Computed values

Compound, Symmetry, System, Method, Result
Ba2 Rh2 Zn1, R-3m, -, r2SCAN, N(E) within ~0.2 eV of EF 0.669 states/eV per atom
Fe7 Ga1, I4/mmm, "biaxial ε∥ = +3%, (110) plane", PBEsol, N(E) within ~0.2 eV of EF 0.944 states/eV per atom; spin polarization near the Fermi level -0.95 %; largest local magnetic moment (spin contribution) 2.365 μB; energy relative to the unstrained structure 12.35 meV/atom; ⟨σ∥⟩ (tension positive) 6.108 GPa
Nb2WCN2, Amm2, +4.5% shear strain between [010] and [001], rev-vdW-DF2, N(E) within ~0.2 eV of EF 0.173 states/eV per atom
Nb2 Ti1 V1, F-43m, -, LDA, N(E) within ~0.2 eV of EF 1.964 states/eV per atom; Fermi-surface average of vF 3.472 10⁵ m/s; Drude plasma energy ħω_p averaged over directions 6.918 eV; directionally averaged resistivity–mean free path product 4.133 10⁻¹⁶ Ω m²